Crystal & Functional & Remark & Result \\
\hline
reaction Al(N(CH3)2)2(Cp)* → Al(N(CH3)2)2* + (Cp)* on Al-terminated Al3Ta(110) & harmonic transition-state theory on r²SCAN+rVV10//rev-vdW-DF2 & the same calculation in rev-vdW-DF2 missed its lab check on barriers; the barrier may be too low, as DFT didn't follow the whole path & log10 of the forward rate constant in s⁻¹ (200 °C) 0.4; log10 of the forward rate constant in s⁻¹ (300 °C) 2.6; log10 of the forward rate constant in s⁻¹ (400 °C) 4.2; log10 of the backward rate constant in s⁻¹ (300 °C, per site at unit coverages) 2.3; log10 of the reaction probability per collision from the gas (300 °C) 0.0 \\
splitting of an adsorbed CCHCHCHCHC molecule into 2 CHCHC adspecies on Ru(10-15) & harmonic transition-state theory on RPBE//rev-vdW-DF2 & - & log10 of the forward rate constant in s⁻¹ (200 °C) 5.5; log10 of the forward rate constant in s⁻¹ (300 °C) 6.8; log10 of the forward rate constant in s⁻¹ (400 °C) 7.7; log10 of the backward rate constant in s⁻¹ (300 °C, per site at unit coverages) 4.6 \\
the reaction SiClCH2CHCH2* → CH2CHCH2* + SiCl* on Co/Si-terminated CoSi(100) & harmonic transition-state theory on RPBE//rev-vdW-DF2 & - & log10 of the forward rate constant in s⁻¹ (200 °C) 2.6; log10 of the forward rate constant in s⁻¹ (300 °C) 4.4; log10 of the forward rate constant in s⁻¹ (400 °C) 5.7; log10 of the backward rate constant in s⁻¹ (300 °C, per site at unit coverages) 6.1 \\
Si$_{2}$H$_{6}$* → 2 SiH$_{3}$* on Si-terminated Mo$_{3}$Si(110) & harmonic transition-state theory on RPBE//rev-vdW-DF2 & an adsorbate has partly split; an earlier saddle may be higher & log10 of the forward rate constant in s⁻¹ (200 °C) 11.3; log10 of the forward rate constant in s⁻¹ (300 °C) 11.6; log10 of the forward rate constant in s⁻¹ (400 °C) 11.7 \\